crystal	symmetry	functional	density of states within about 0.2 eV of the Fermi level [states/eV per atom]	mean Fermi velocity [10⁵ m/s]
AlCuTe2	R-3m, rhombohedral	DFT (PBEsol)	0.459	5.987
TaWC2	P-3m1	r2SCAN meta-GGA	0.440	4.751